Calculated properties

We ran DD-PBE0 on HSE06 geometries on F on O's site next to a vacancy of O in cubic Y2O3 (space group Ia-3) (charge 0, spin 1/2, about C1 symmetry, nucleus: Y with 4 O at 2.22 to 2.35 Å and 1 F at 2.58 Å, with the most spin) and found that its Voronoi spin population of the atom is 0.299 electrons.

We ran PBEsol on HSE06 geometries on a Se_N center in beta-Si₃N₄ (charge +2, spin 1/2, on the N site with 3 Si at a mean 1.73 Å, about C3h symmetry, nucleus: Si with 4 N at 1.72 to 1.74 Å, 4.4 Å from the atom with the most spin, mean of 6 alike) and found that its Voronoi spin population of the atom is 0.000 electrons.

We ran PBEsol on HSE06 geometries on Hᵢ-Y_Zr in baddeleyite (ZrO₂) (charge +1, spin 1/2, about C1 symmetry, nucleus: Y with 7 O at 2.16 to 2.47 Å, part of the defect, 2.47 Å from the atom with the most spin) (remark: a lower, rearranged state exists) and found that its Voronoi spin population of the atom is 0.005 electrons.

We ran HSE on Ru on Ga's site in wurtzite GaN (space group P63mc) (charge 0, spin 1/2, about Cs symmetry, nucleus: Ru with 4 N at 2.00 to 2.04 Å, part of the defect and with the most spin) and found that its Voronoi spin population of the atom is 0.702 electrons, its Ns↑ − Ns↓ in the atom's PAW sphere is 0.002 electrons, its Np↑ − Np↓ in the atom's PAW sphere is 0.024 electrons and its integrated d spin density inside the atomic PAW sphere is 0.605 electrons.

We ran r2SCAN on HSE06 geometries on Mn on La's site in hexagonal La2O3 (space group P-3m1) (charge +1, spin 3/2, about Cs symmetry, nucleus: La with 7 O at 2.37 to 2.70 Å, 3.91 Å from the atom with the most spin, mean of 2 alike) (remark: this charge is never the stable one) and found that its Voronoi spin population of the atom is 0.004 electrons.

We ran DD-PBE0 on HSE06 geometries on In on Si's site next to Te on Si's site in diamond cubic Si (space group Fd-3m) (charge 0, spin 1/2, about C3v symmetry, nucleus: Si with 4 Si at 2.36 Å, 4.48 Å from the atom with the most spin, mean of 3 alike) (remark: the cell is far too small for this state) and found that its Voronoi spin population of the atom is 0.003 electrons.

When V_Ge-S_Ge in diamond-cubic Ge (space group Fd3̄m) (at the measured lattice, charge -1, spin 1/2, about Cs symmetry, nucleus: Ge with 4 Ge at 2.45 to 2.46 Å, 4.33 Å from the atom with the most spin, mean of 2 alike) is calculated with r2SCAN on HSE06 geometries (remark: probably depends on the cell's size; sensitive to the k-mesh), the Voronoi spin population of the atom is 0.017 electrons.

We ran DD-PBE0 on HSE06 geometries on a vanadium-for-Si substitution paired with a Cl-for-C substitution in 4H-SiC (space group P6₃mc) (4H polytype, charge 0, spin 1, on the quasi-cubic site of C and the quasi-cubic site of Si, about Cs symmetry, nucleus: Si with 4 C at 1.85 to 1.93 Å, 2.7 Å from the atom with the most spin) and found that its Voronoi spin population of the atom is 0.019 electrons.

When Ag on Hf's site in monoclinic HfO2 (space group P21/c) (charge -2, spin 1/2, about C1 symmetry, nucleus: Hf with 7 O at 1.99 to 2.27 Å, 3.7 Å from the atom with the most spin) is calculated with HSE, the Voronoi spin population of the atom is 0.004 electrons, the Np↑ − Np↓ in the atom's PAW sphere is 0.001 electrons and the integrated d spin density inside the atomic PAW sphere is 0.003 electrons.

When Fᵢ-Zr_Si in alpha-quartz SiO₂ (charge 0, spin 1/2, about C1 symmetry, nucleus: F with 1 O at 2.05 Å, 1 Zr at 2.07 Å and 1 Si at 2.34 Å, part of the defect, 2.05 Å from the atom with the most spin) is calculated with PBEsol on HSE06 geometries, the Voronoi spin population of the atom is 0.255 electrons.

When a Rh_Ge center in rutile GeO₂ (space group P4₂/mnm) (charge +1, spin 1, about D2h symmetry, nucleus: Rh with 6 O at 1.91 to 1.92 Å, part of the defect and with the most spin) is calculated with DD-PBE0 on HSE06 geometries, the Voronoi spin population of the atom is 1.091 electrons.

When Hᵢ-Zr_Al in wurtzite AlN (charge -1, spin 1/2, about Cs symmetry, nucleus: Zr with 1 H at 1.85 Å and 5 N at 2.09 to 2.81 Å, part of the defect and with the most spin) is calculated with HSE, the Voronoi spin population of the atom is 0.520 electrons, the Ns↑ − Ns↓ in the atom's PAW sphere is 0.038 electrons, the Np↑ − Np↓ in the atom's PAW sphere is -0.002 electrons, the integrated d spin density inside the atomic PAW sphere is 0.380 electrons and the f-orbital spin population in the atom's PAW sphere is 0.001 electrons.

We ran r2SCAN on HSE06 geometries on Ge on C's site next to Mg on C's site in C (space group Fd-3m) (charge -1, spin 1/2, about Cs symmetry, nucleus: C with 3 C at 1.45 to 1.53 Å and 1 Mg at 1.84 Å, 2.25 Å from the atom with the most spin) and found that its Voronoi spin population of the atom is 0.307 electrons.

We ran HSE on Y_Hf-Sc_Hf in hafnium zirconium oxide HfZrO₄ (space group Pc) (polar orthorhombic phase, Hf and Zr in alternate (001) planes, charge -1, spin 1/2, about C1 symmetry, nucleus: Hf with 7 O at 2.08 to 2.23 Å, 3.58 Å from the atom with the most spin) (remark: this charge is never the stable one) and found that its Voronoi spin population of the atom is -0.005 electrons and its integrated d spin density inside the atomic PAW sphere is -0.005 electrons.

We ran DD-PBE0 on HSE06 geometries on Os on In's site in bixbyite In2O3 (space group Ia-3) (charge +1, spin 1, on the In site with 6 O at a mean 2.18 Å, about Ci symmetry, nucleus: Os with 6 O at 1.99 to 2.05 Å, part of the defect and with the most spin) and found that its Voronoi spin population of the atom is 1.541 electrons.

We ran r2SCAN on HSE06 geometries on C_N-C_N in sinoite (Si₂N₂O) (charge -1, spin 1/2, about C1 symmetry, nucleus: C with 3 Si at 1.75 to 1.76 Å, part of the defect, 2.82 Å from the atom with the most spin) and found that its Voronoi spin population of the atom is 0.208 electrons.

When Cd_Ga-Cd_Ga in zinc-blende GaP (charge -1, spin 1/2, about C2v symmetry, nucleus: P with 4 Ga at 2.36 to 2.37 Å, 7.72 Å from the atom with the most spin, mean of 2 alike) is calculated with DD-PBE0 on HSE06 geometries, the Voronoi spin population of the atom is 0.027 electrons.

When a vanadium-for-Si substitution in zinc-blende SiGe (an ordered alloy, charge -1, spin 1, about Td symmetry, nucleus: Si with 4 Ge at 2.39 to 2.41 Å, 3.94 Å from the atom with the most spin, mean of 12 alike) is calculated with HSE, the Voronoi spin population of the atom is -0.001 electrons, the Ns↑ − Ns↓ in the atom's PAW sphere is 0.002 electrons, the Np↑ − Np↓ in the atom's PAW sphere is 0.001 electrons and the integrated d spin density inside the atomic PAW sphere is -0.001 electrons.

When Si on Al's site next to Si on Al's site in theta-Al2O3 (space group C2/m) (charge -1, spin 1/2, on the Al site with 4 O at a mean 1.77 Å and the Al site with 6 O at a mean 1.93 Å, about Cs symmetry, nucleus: Si with 3 O at 1.67 to 1.70 Å and 1 Si at 2.23 Å, part of the defect and with the most spin) is calculated with PBEsol on HSE06 geometries (remark: this charge is never the stable one), the Voronoi spin population of the atom is 0.215 electrons.